First-principles data

formula & functional & remark & result \\
\hline
the gas-phase reaction P(iPr)3 → P(iPr)2 + iPr & a collision-limit estimate on ωB97M-V//PBE0-D3(BJ) & not checked against measurements & log10 of an upper bound on the high-pressure rate constant in s⁻¹ (200 °C) -10.0; log10 of an upper bound on the high-pressure rate constant in s⁻¹ (300 °C) -4.6; log10 of an upper bound on the high-pressure rate constant in s⁻¹ (400 °C) -0.9 \\
CH$_{3}$C(N)N(ads) → CH$_{3}$CN(ads) + N(ads) on CoAl(110) with mixed Al/Co termination & r2SCAN+rVV10//rev-vdW-DF2 & not checked against measurements; the slab's lower magnetic state isn't used & reaction energy (each species adsorbed separately) -0.68 eV \\